RPBE//rev-vdW-DF2 gives the reaction MoCp(CO)2(NO)* → MoCp(CO)2* + NO* on Mo(110) precovered with 9.1 CO per nm² (slab area 1.75 × 10⁻¹⁴ cm² per cell) (remark: the barrier may be too high, as the path starts above the reactants' lowest state; the saddle has no imaginary mode on a rigid slab; a lower path, on which other bonds change too, may exist; any barrier to entering the layer is left out) an energy of the transition state relative to the gas-phase reactant of 0.49 eV. r2SCAN+rVV10 gives the reaction H2O(g) + H* → OH* + H2(g) (exchange with a surface group; the molecule's H atom bonds to the surface group's H atom, and the rest of the molecule stays on the surface) at a surface Al atom on AlN(11-20), otherwise clean (simulation box cross-sectional area: 1.07 nm2) (remark: the saddle may be that of another motion; charges from the smooth valence density) a Bader charge of the reacting Al atom at the transition state of 2.35 e and a Bader charge of the reacting O atom at the transition state of -1.49 e. HSE06 hybrid DFT gives Pt at an interstitial site (Pt_i) in gallium mononitride (GaN) (charge +3, spin 1/2, about C1 symmetry, nucleus: Ga with 4 N at 1.93 to 1.98 Å, 4.32 Å from the atom with the most spin) (remark: this charge is never the stable one; the isotropic part lacks core polarization) a principal ⁶⁹Ga hyperfine value (smallest in size) of 70.3 MHz, a principal ⁶⁹Ga hyperfine value (middle in size) of 70.3 MHz and a principal ⁶⁹Ga hyperfine value (largest in size) of 117 MHz. r2SCAN+rVV10 gives SiH2Cl2 adsorbed on fluorinated wurtzite ZnO(0001), with 5.6 bridging F per nm² (coverage 0.92 per nm², reacted: split into SiH2FCl (with F from the surface, unbound) and Cl (on Zn), 1 Si-Cl bond opened) (remark: not checked against measurements; the slab has an unscreened polarization field; other products may be lower) a reactive adsorption energy from the gas (negative if exothermic) of -1.92 eV. HSE06 hybrid DFT gives N on O's site next to N on O's site in HfO2 (Pca21) (charge +3, spin 1/2, on the O site with 3 Hf at a mean 2.10 Å and the O site with 4 Hf at a mean 2.18 Å, about C1 symmetry, nucleus: O with 3 Hf at 1.96 to 2.12 Å, 3.06 Å from the atom with the most spin) (remark: the electron may be partly the host's own; the sign means little, as η is near 1) a quadrupole coupling eQVzz/h of ¹⁷O of -1.21 MHz and a field-gradient asymmetry η of 0.98. ωB97M-V/SMD//B3LYP-D4 gives the first transition state of In-N bond breaking in the aqueous etching of InN by HCl (modeled with the In(OH)F(H2O)-NHIn(OH)2(H2O) cluster) (3 further explicit waters, etchant at 1 mol/L, its parts already together, a path on which the metal first binds the new group; at this point: In-Cl forms) (remark: the vibrations don't confirm a saddle) a In-Cl Wiberg bond order (forming bond) of 0.35. r2SCAN meta-GGA predicts that a freestanding nanowire (growth direction [010], diameter 0.99 nm) of palladium monosilicide (PdSi) (Pnma, no. 62) (modeled as a periodic Pd9Si9 cell of 18 atoms) has a share of the bulk's bonds lost in the ideal cut (bonds of up to 2.93 Å) of 27 % and a share of undercoordinated atoms in the ideal cut of 72 %. r2SCAN+rVV10 with HSE06 band edges predicts that an As atom occupying a Sb lattice site (As_Sb) in BiSbTe3 (P2/m, no. 10) (ordered alloy, chemical potentials referenced to the elemental phases) (remark: an unsure finite-size correction; not checked against measurements) has a formation energy with Fermi level in mid gap of 0.51 eV and a most stable charge with Fermi level in mid gap of 0.00 e. DFT (PBEsol) gives the band of the C-C stretch of CH2 bonded to C and two Ru (mixed with the scissor of CH2 bonded to C and two Ru; one mode per cell) at the reacting site after the step Et* → CH2=CH2* + H* (earlier: Et is adsorbed alone) on Ru(0001) (clean) (computational cell 1.0 nm² in area) (remark: the product may have lower forms) a mean length of the stretching bonds of 1.455 Å. LAK on r2SCAN geometries gives an In atom (neighbours O at 2.06, 2.18 and 2.18 Å; nearest metal Ga at 2.97 Å; 3.76 Å from the defect) with the most spin in its sphere at an O vacancy holding one H (charge 0; as H on metal; the missing O was bonded to 1 In, 1 Ga and 1 Zn; nearest metals In at 2.1 Å, Zn at 2.1 Å, Ga at 3.0 Å, Ga at 3.5 Å and Zn at 3.7 Å) in low-density amorphous structure of InGaZnO4 at 4.75 grams per cubic centimetre (remark: a learned potential made the glass; this form is never the stable one in HSE06) a net s spin on the atom (in its PAW sphere) of 0.227 electrons, a net p spin on the atom (in its PAW sphere) of 0.099 electrons and a net d spin on the atom (in its PAW sphere) of -0.007 electrons. r2SCAN meta-GGA predicts that interstitial F at the Σ5 (310)[001] symmetric tilt grain boundary in L12 Al3Sc (1.06 nm² per solute atom) (remark: not checked against measurements; on the faces it's nearly two separate defects) has a Rice-Wang change in the work of separation per solute atom (negative if embrittling) (solute at its most stable site on either fracture surface) of -1.84 eV, a change in the work of separation per area (solute at its most stable site on either fracture surface) of -0.28 J/m² and a free-surface segregation energy from an interstitial site in bulk Al3Sc (negative if bound) (solute at its most stable site on either fracture surface) of -3.31 eV. DD-RSH-CAM predicts that a Br atom occupying a Se lattice site (Br_Se) in orthorhombic diantimony triselenide (4c site, 3-fold coordinated by antimony, average site–Sb distance 2.76 Å) has a distance from the Br atom to its nearest neighbour, Sb (charge +1) of 2.90 Å, a displacement of the Br atom from the lattice site (charge +1) of 0.11 Å, a distance from the Br atom to its nearest neighbour, Sb (charge -1) of 2.86 Å and a displacement of the Br atom from the lattice site (charge -1) of 0.13 Å. ωB97X-D3(BJ) gives the reactant complex of the gas-phase protolysis Nb(NH2)3Cl2 + NH3 → Nb(NH2)4Cl + HCl (singlet) a Nb-Cl distance (bond that the reaction breaks) of 2.43 Å, a Nb-Cl Mayer bond order (bond that the reaction breaks) of 0.90, a H-N distance (bond that the reaction breaks) of 1.02 Å, a H-N Mayer bond order (bond that the reaction breaks) of 0.96, a Nb-N distance (bond that the reaction forms) of 2.37 Å and a Nb-N Mayer bond order (bond that the reaction forms) of 0.39. r2SCAN meta-GGA gives an O atom (bonded to 2 Ga and 1 Zn; 3.49 Å from the defect) at interstitial H (charge -1; as H on metal; nearest metals Zn at 1.6 Å, Zn at 1.7 Å, Ga at 2.8 Å, Ga at 3.3 Å and Zn at 3.4 Å) in amorphous Ga-Zn mixed oxide with a molar Ga-to-Zn ratio of 1:1 (remark: such values missed their lab check; a learned potential made the glass; usually not the lowest form at this charge; includes a lasting rearrangement of the glass) a quadrupole coupling C_Q of ¹⁷O of 4.62 MHz and a field-gradient asymmetry η of 0.68. r2SCAN+rVV10//rev-vdW-DF2 gives CHCHCHCHC on (131)-oriented C54 TiSi2 with a mixed Si/Ti terminating layer (crystal axes chosen so that a < b < c) (remark: the same calculation in rev-vdW-DF2 missed its lab check) a formation energy (against CH4(g) and H2(g)) of 5.35 eV. r2SCAN+rVV10 with HSE06 band edges predicts that Pd at an interstitial site (Pd_i) in wurtzite cadmium(II) selenide (remark: a lower state may be missing; spin-orbit coupling matters here, and is left out; less sure for a partly filled d or f shell) has a transition level above valence band (+1/0) of 0.56 eV and a transition level below conduction band (+1/0) of 1.03 eV.